First-principles data

With HSE06+D3(BJ), we obtain for P_Se (site 5 of 5) in Pt2Ta2Se5Te3 (space group P3m1) (site fraction 1/20) a substitution energy E_sub of 0.43 eV. With HSE06, we obtain for Al_Ti[0] (site 2 of 5) in Al2Cu3Ti5 (space group P3m1) (simulation box of 40 atoms) a DOS near EF (about ±0.4 eV) of 0.488 states/eV per atom. With HISS, we obtain for CuAgF6(11-20) (space group R-3) (thickness t = 5.2 Å) (remark: doubtful: it includes the strain energy of another functional's geometry) a surface formation energy of 0.46 J m-2. Calculations on BaI4(100) (space group P-1) (thickness t = 23.0 Å) with r²SCAN+D3(BJ)-ATM yield a calculated energy band gap of 1.80 eV. Calculations on Fe6Co (space group I4/mmm) with EAM (force field) yield a volume per atom of 11.6 Å³/atom. Calculations on HfTi2SiO8 (space group Cmmm) with PBEsol yield a strong-absorption edge at α = 10 × 10⁴ cm⁻¹ of 2.961 eV, a reflectivity at 589 nm of 21.66 %, a 589 nm refractive index of 2.741, an extinction coefficient k at 589 nm of 0.005, a 193 nm refractive index of 2.317 and an extinction coefficient k at 193 nm of 1.141. Calculations on Vac_La[0] in PdCoLa2C (space group P4/mmm) (simulation box of 30 atoms) with LDA yield a DOS near EF (about ±0.4 eV) of 0.569 states/eV per atom. With mBEEF, we obtain for Cu_Zn in ZnSnMg2O4 (space group Pmm2) (site fraction 1/4) (remark: doubtful: it includes the strain energy of another functional's geometry) a substitution energy E_sub of 1.69 eV.